DFT results

At the r2SCAN+rVV10 level, SnN2F2 (Cm) shows an atomic volume of 19.1 Å³/atom.
According to r²SCAN, Y4SnGeN (Cmcm) has an atomic volume of 24.0 Å³/atom.
At the r2SCAN+rVV10 level, C18H20Ag2N4O6S2 (P-1) shows an atomic volume of 9.8 Å³/atom.
According to r²SCAN, V6Fe7 (R-3m) has an atomic volume of 12.3 Å³/atom.
At the r2SCAN+rVV10 level, KNiPS4 (P42/mnm) shows an atomic volume of 25.6 Å³/atom.
At the r²SCAN level, La3GdO4Br4 (P4mm) shows an atomic volume of 22.0 Å³/atom.
At the r²SCAN level, Ba2EuReO6 (I4/m) shows an atomic volume of 15.3 Å³/atom.
According to r2SCAN+rVV10, Ce3SiCl3 (Pm-3m) has an atomic volume of 28.5 Å³/atom.
At the r²SCAN level, LaMgAuGa2 (Imm2) shows an atomic volume of 21.5 Å³/atom.
At the r²SCAN level, Ti2FeNiSb2 (R3m) shows an atomic volume of 17.0 Å³/atom.
According to r2SCAN+rVV10, Cs2ThBr2Cl4 (C2/m) has an atomic volume of 34.4 Å³/atom.
At the r2SCAN+U level, Hg2NiPoO6 (R-3) shows an atomic volume of 12.6 Å³/atom.
At the r2SCAN+rVV10 level, Ba2Ag4BiAs3 (P-4m2) shows an atomic volume of 24.4 Å³/atom.
According to r2SCAN+rVV10, ordered Rb0.5Li0.5TlTe (Pmc21) has an atomic volume of 34.7 Å³/atom.
According to r²SCAN, Zn2PaPuO8 (Cmmm) has an atomic volume of 12.8 Å³/atom.
According to r²SCAN, Sr5Al2Sn5 (C2/m) has an atomic volume of 32.3 Å³/atom.
According to r²SCAN, SrLaMnN4 (P21/m) has an atomic volume of 15.7 Å³/atom.
At the r2SCAN+rVV10 level, Ba2NiGa (R3m) shows an atomic volume of 35.1 Å³/atom.
According to r2SCAN+rVV10, rubidium hexachloroantimonate(V) (C2/c) has an atomic volume of 27.3 Å³/atom.
At the r²SCAN level, Nb2GeSiSb2 (P-4m2) shows an atomic volume of 18.7 Å³/atom.
At the r2SCAN+U level, RaVF6 (C2/m) shows an atomic volume of 14.9 Å³/atom.
At the r2SCAN+rVV10 level, CsTlRuBr6 (P312) shows an atomic volume of 37.3 Å³/atom.
According to r²SCAN, Rb2PbCuF6 (I4/m) has an atomic volume of 17.2 Å³/atom.
According to r²SCAN, Rb2Li14Sn3O14 (Immm) has an atomic volume of 10.5 Å³/atom.
According to r2SCAN+rVV10, Rb2InNpBr6 (P21/c) has an atomic volume of 37.4 Å³/atom.
According to r²SCAN, ZrMnGa2 (P4/mmm) has an atomic volume of 16.9 Å³/atom.
According to r²SCAN, SrMgPdGa2 (Imm2) has an atomic volume of 21.5 Å³/atom.
According to r2SCAN+rVV10, Ba2PdAgSb2 (P-6m2) has an atomic volume of 30.5 Å³/atom.
According to r2SCAN+rVV10, Ba2OS (Pnma) has an atomic volume of 29.7 Å³/atom.
At the r2SCAN+rVV10 level, ordered Na0.5Li0.5AgI2 (I-4) shows an atomic volume of 35.8 Å³/atom.
According to r²SCAN, KHg2ZnF8 (P-1) has an atomic volume of 15.3 Å³/atom.
At the r²SCAN level, La2BiAsO6 (Cmc21) shows an atomic volume of 16.9 Å³/atom.